compound, case, method, remark, result
"w-AlN(0001) capacitor (Pt(111) electrodes, shorted, V = 0)", "idealized single-domain stack with sharp interfaces, film of 16 cation planes, its in-plane lattice imposed on cubic close-packed Pt", RPBE on r2SCAN+rVV10 geometries, not checked against measurements; an electrode reconstructed, out-of-plane electric field in the film (negative when opposite to the polarization) 0.0 MV/cm
"Ir(111), with a quarter layer of O in fcc hollows (2×2)", "Ga atom (in CH3Ga; bonded to C, and to 3 Ir of the surface) of reacted GaMe3 (split into CH3Ga (on Ir) and 2 × CH3 (on Ir)), coverage 0.98 per nm²", RPBE ΔSCF on r2SCAN+rVV10 geometries, not checked against measurements; other products may be lower, "core-level Ga 2p3/2 binding-energy shift (relative to Ga bonded to 3 C in gaseous GaMe3, after adding the adsorbate-free surface's work function) -1.11 eV"
clean TiN (100) facet, "reaction [C2H3O2]* + Ru(EtCp)2 → EtCp* + [C2H3O2]Ru(EtCp)* (Ru(EtCp)2 = bis(ethylcyclopentadienyl)ruthenium) at a full inhibitor layer of acetic acid (bound by AcOH → C2H3O2* + ½ H2; 5.6 per nm²), surface cell area 1.78 nm², p = 10 Pa", transition-state theory on rev-vdW-DF2//r2SCAN+rVV10, "not checked against measurements; from a constrained structure, not a true saddle; the final products' energy is unknown; with estimated vibrations", "base-10 logarithm of the per-site net rate in s⁻¹ at 150 °C, assuming no competing reactions -56.4; base-10 logarithm of the per-site net rate in s⁻¹ at 250 °C, assuming no competing reactions -45.8; base-10 logarithm of the per-site net rate in s⁻¹ at 350 °C, assuming no competing reactions -38.5"
O interstitial in amorphous In-Ga-Zn-O (In:Ga:Zn = 10:1:1), "site with a peroxide configuration at q = 0, one O bonded to two In (2.09, 2.24 Å), the other to Zn (2.06 Å) and In (2.14 Å)", DD-PBE0, "a learned potential made the glass; not checked against measurements, and a related check on crystals missed; one site in one model", trap depth E_c − E_t (0/2-) 1.06 eV; trap level E_t − E_v (0/2-) 1.79 eV